{"formula": "Mg₄La₂AuAg", "sg": "Amm2", "case": "ordering with Amm2 symmetry, 44% of pairs unlike", "xc": "PET-OMat-S (machine-learned potential)", "G_VRH [GPa]": 21.45, "VRH Young's modulus [GPa]": 56.05, "maximum zone-centre vibrational frequency of the computational cell [cm-1]": 241.8, "energy difference ΔE with respect to the Amm2 arrangement having 67% dissimilar-atom pairs [meV per atom]": -0.923, "ν_H": 0.307, "longitudinal sound velocity v_l (polycrystalline) [km/s]": 3.698}